[r2SCAN] zinc selenocyanate (Zn(SeCN)2) (No. 19): optical dielectric constant = 3.18, min ω_opt(Γ) = 23 cm^-1, highest zone-centre vibrational frequency including the LO shift = 2204 cm^-1
[r2SCAN] NaMgCd3P3 (sodium magnesium cadmium phosphide) (No. 8): volumetric mass density = 4.42 g/cm³, energy relative to competing phases = 37 meV/atom, cohesion energy = 2.39 eV/atom
[r2SCAN] CsInO2 (I-42d): cell volume per atom = 21.1 Å³ per atom
[r2SCAN] DyWB4 (Pbam): orientationally averaged coefficient of linear thermal expansion αL at room temperature from fully quasiharmonic r²SCAN calculations = 5.2 ×10⁻⁶ K⁻¹, degree of cancellation of the positive thermal expansivity contribution by negative-γ phonon modes at room temperature (r2SCAN meta-GGA) = 0.0 %